Simulation summary

Sn2GeSi in P3m1, +0.75% (11-20) biaxial strain
functional: r2SCAN
volume per atom: 28.2 Å3/atom

ZrKCs2OH5 in I4mm
functional: r2SCAN
volume per atom: 20.7 Å3/atom